DFT results

Zn3S2Se(11-20) surface (space group P3m1), 5.8 Å thick film; DFT (PBE); CBM depth below vacuum: 3.59 eV
InGaSe2 (space group P3m1), sheet, 1 layer; r²SCAN+D3(BJ) (remark: doubtful); CBM depth below vacuum: 4.09 eV
In4AlAs5(11-20) surface (space group R3m), 4.3 Å thick film; RPBE; CBM depth below vacuum: 3.23 eV
ZrSiC2 (space group P63mc), (10-10) surface, 5.7 Å film; DFT (PBEsol); CBM depth below vacuum: 2.95 eV
BP (boron phosphide) (space group P63/mmc), 2D form, 3 ML; DFT (LDA); CBM depth below vacuum: 5.46 eV
MoSeTe (space group P63mc), 2D form, 2 ML; rSCAN (remark: doubtful); CBM depth below vacuum: 3.56 eV
HfPt2S6 (space group P-31m), 2D form, 2 ML; SCAN; CBM depth below vacuum: 4.72 eV
GeSiO4 (space group Cmmm), (010) surface, 12.4 Å film; DFT (LDA); CBM depth below vacuum: 6.10 eV
Cd3SSeTe(010) surface (space group Imm2), 6.6 Å thick film; DFT (PBE); CBM depth below vacuum: 4.13 eV
monoclinic Ba2BiTaO6(010) surface, 6.0 Å thick film; AM05; CBM depth below vacuum: 1.75 eV
ScInN2(11-20) surface (space group R-3m), 9.9 Å thick film; DFT (PBE); CBM depth below vacuum: 3.85 eV
HfSiC2(11-20) surface (space group R3m), 9.8 Å thick film; DFT (r2SCAN); CBM depth below vacuum: 2.78 eV
SnGe2Te3(010) surface (space group Cm), 6.4 Å thick film; DFT (PBE); CBM depth below vacuum: 4.09 eV
BiSbSeTe2 (space group P2/m), sheet, 2 layers; hybrid DFT (HSE06); CBM depth below vacuum: 4.36 eV
rhombohedral Al4C3 (space group R-3m), (11-20) surface, 6.7 Å film; DFT (r2SCAN); CBM depth below vacuum: 3.17 eV
GeHfO4(010) surface (space group P21/m), 5.8 Å thick film; DFT (PBE); CBM depth below vacuum: 2.96 eV
CdMnTe2(11-20) surface (space group P-3m1), 4.1 Å thick film; revPBE; CBM depth below vacuum: 4.38 eV
BiSb3Se2Te4 (space group Cm), sheet, 1 layer; hybrid DFT (HSE06); CBM depth below vacuum: 4.22 eV
MnWO4 (space group P2/c), (001) surface, 10.0 Å film; DFT (PBEsol); CBM depth below vacuum: 4.45 eV
Ga5P2As3 (space group Imm2), (100) surface, 7.9 Å film; rSCAN; CBM depth below vacuum: 4.04 eV
HgS (mercuric sulfide) (space group P63mc), (10-10) surface plane, 3.6 Å thick film; DFT (LDA); CBM depth below vacuum: 4.21 eV
HfPtS4 (space group C2/m), 2D form, 2 ML; PBE+D3(BJ); CBM depth below vacuum: 5.24 eV
alpha-cadmium(II) sulfate(100) surface, 16.4 Å thick film; DFT (PBE); CBM depth below vacuum: 4.82 eV
Hf3S5Se, sheet; DFT (PBE); CBM depth below vacuum: 5.07 eV
MgTe (magnesium telluride), thin (110)-oriented layer, about 12 Å thick, with selenium in place of the outermost tellurium; HSE06@PBE; CBM depth below vacuum: 3.70 eV
α-germanium monotelluride(11-20) surface, 8.3 Å thick film; DFT (PBEsol); CBM depth below vacuum: 4.10 eV; vs experimental value: GeTe (R3m): electron affinity 4.2 eV (2e+20 carriers per cm³, from Al-Al2O3-GeTe junction, tunnelling)
SrPbHf2O6(100) surface (space group I-42m), 5.7 Å thick film; DFT (PBEsol); CBM depth below vacuum: 1.35 eV
LaCuOS (lanthanum copper oxysulfide) (space group P4/nmm), (100) surface plane, 6.0 Å thick film; PBEsol+U+D3; CBM depth below vacuum: 2.71 eV
beta-BaZn2As2(101) surface, 11.7 Å thick film; DFT (r2SCAN); CBM depth below vacuum: 3.93 eV
tetradymite-type Bi2Se2Te, 2D form, 2 ML; PBEsol+D3(BJ); CBM depth below vacuum: 4.65 eV
KAlTi2O6(110) surface (space group Amm2), 6.4 Å thick film; DFT (LDA); CBM depth below vacuum: 3.59 eV
ZrGeTe4(110) surface (space group Cmc21), 7.7 Å thick film; DFT (r2SCAN); CBM depth below vacuum: 4.18 eV